Calculated properties

gas-phase reaction TiMe2 → TiMe + Me | a collision-limit estimate on r²SCAN-D4//PBE0-D3(BJ) (remark: not checked against measurements) | maximum possible log10 k∞ at 200 °C, k∞ in s⁻¹: -10.6 | maximum possible log10 k∞ at 300 °C, k∞ in s⁻¹: -5.9 | maximum possible log10 k∞ at 400 °C, k∞ in s⁻¹: -2.6
the gas-phase reaction Mo(NMe2)4 → Mo(NMe2)3 + NMe2 | a collision-limit estimate on PBE0-D3(BJ) (remark: not checked against measurements) | maximum possible log10 k∞ at 200 °C, k∞ in s⁻¹: -8.9 | maximum possible log10 k∞ at 300 °C, k∞ in s⁻¹: -3.7 | maximum possible log10 k∞ at 400 °C, k∞ in s⁻¹: -0.1
gas-phase reaction AlCl3(NH3) → AlCl3 + NH3 | a collision-limit estimate on ωB97M(2)//PBE0-D3(BJ) (remark: not checked against measurements) | maximum possible log10 k∞ at 200 °C, k∞ in s⁻¹: 0.1 | maximum possible log10 k∞ at 300 °C, k∞ in s⁻¹: 3.1 | maximum possible log10 k∞ at 400 °C, k∞ in s⁻¹: 5.2
gas-phase reaction GeH2F2 → GeH2F + F | a collision-limit estimate on ωB97M(2)//PBE0-D3(BJ) (remark: not checked against measurements) | maximum possible log10 k∞ at 200 °C, k∞ in s⁻¹: -42.1 | maximum possible log10 k∞ at 300 °C, k∞ in s⁻¹: -31.7 | maximum possible log10 k∞ at 400 °C, k∞ in s⁻¹: -24.4